First-principles data

| crystal | symmetry | case | theory | N(E) within ~0.2 eV of E_F [states/eV per atom] |
|---|---|---|---|---|
| Cd2HgO3 | R-3m | (10-10) surface, 4.9 Å film | HSE | 0.093 |